Simulation summary

Ni2AlO4 [Fd-3m, cubic] / PBE / GH 45.77 GPa / modulus of elasticity (Hill average) 127.5 GPa / elastic stiffness c11 222.7 GPa / elastic stiffness c12 185.5 GPa / elastic stiffness c44 82.26 GPa / maximum local spin moment 1.205 Bohr magnetons